| formula | symmetry | system | functional | remark | me* [m0] | experimental value |
|---|---|---|---|---|---|---|
| CsSnI3 | P4/mbm | - | r²SCAN | - | 0.12 | - |
| Ga5AlP4As2 | P3m1, trigonal | -0.8% uniaxial strain along [11-20] | GGA-PBEsol | doubtful: the result may have an error that comes from the set-up or the analysis | 0.21 | - |
| ZrGeSiO6 | P2, monoclinic | at 10 GPa | GLLB-SC | - | 0.70 | - |
| SiTeO4 | Cmmm, orthorhombic | - | GGA-PBE | - | 0.99 | - |
| H3AlO3 | P212121 | +2% biaxial strain in the (001) plane | LDA | - | 0.43 | - |
| AgSbNCl | R3m, rhombohedral | - | GGA-PBE | - | 0.32 | - |
| ZrCoBi | F-43m | - | GLLB-SC | - | 1.24 | - |
| InGa2Al3As6 | Cm | - | GGA-PBEsol | - | 0.06 | - |
| InSn2NbO6 | P4/mmm, tetragonal | - | r²SCAN | doubtful | 0.46 | - |
| SiSSe | P3m1, trigonal | on the lattice of GeSSe | LDA | - | 0.34 | - |
| MgCdS2 | R-3m, rhombohedral | -2.4% uniaxial strain along [11-20], other dimensions held | GGA-PBE | doubtful | 0.29 | - |
| Ba4TeSe3 | Pm-3m, cubic | - | LDA | - | 0.33 | - |
| Y3Sc2In3N8 | Cm, monoclinic | - | r²SCAN | - | 0.42 | - |
| vacancy-ordered double perovskite Cs2PtI6 | - | - | r²SCAN | - | 0.41 | - |
| LaAlO3 | Imma | at 4 GPa | GGA-PBEsol | - | 0.60 | - |
| Sr2PbTiO6 | P4mm, tetragonal | -0.5% uniaxial strain along [100] | GGA-PBEsol | - | 0.31 | - |
| InSe | - | two-dimensional structure, +4% uniaxial strain along a shortest lattice vector | rSCAN | - | 0.33 | - |
| Si2GeO6 | C2, monoclinic | - | vdW-DF2 | - | 0.56 | - |
| WO3 | P-421m, tetragonal | +2% biaxial strain in the (001) plane, other dimensions held | GGA-PBE | doubtful | 0.46 | unstrained WO3 (P21/c): electron mass 0.9 m_e (298 K, approximate value) |
| Ga4PAs3 | Cm, monoclinic | - | AM05 | - | 0.03 | GaP0.25As0.75 (alloy, F-43m): electron mass 0.15 m_e (5.7e+18 carriers per cm³, 300 K, n-type, reflectivity and Faraday rotation) |
| LaAl2BiO6 | R32, rhombohedral | - | GGA-PBE | - | 0.32 | - |
| MgPbSSe | R3m, rhombohedral | -2.4% biaxial strain in the (11-20) plane, other dimensions held | LDA | - | 0.26 | - |
| MgTi2P2O10 | P21/c, monoclinic | - | GGA-PBEsol | doubtful | 3.25 | - |
| LaScAl2O6 | Imm2 | - | r²SCAN+rVV10 | - | 1.63 | - |
| Al4PAs3 | P3m1, trigonal | - | GGA-PBE | - | 0.34 | - |
| GeTiO4 | F-43m, cubic | - | r²SCAN | doubtful | 3.72 | - |
| Rb2CaH4 | I4/mmm, tetragonal | -2% biaxial strain in the (110) plane | WC | - | 0.71 | - |
| Cs2Al2SO3 | R-3m, rhombohedral | +1.5% biaxial strain in the (0001) plane | GGA-PBE | - | 0.34 | - |
| BiScO3 | R3c, rhombohedral | - | GGA-PBE | - | 0.71 | - |
| Sc3InN4 | P21/m, monoclinic | +1.5% uniaxial strain along [100] | SCAN | - | 0.45 | - |
| Ba2ZrTiO6 | Fm-3m, cubic | -1.5% uniaxial strain along [110] | LDA | - | 0.56 | - |
| Cd5S4Se | R3m, rhombohedral | +1.6% biaxial strain in the (10-10) plane | PBE+D3 | - | 0.10 | - |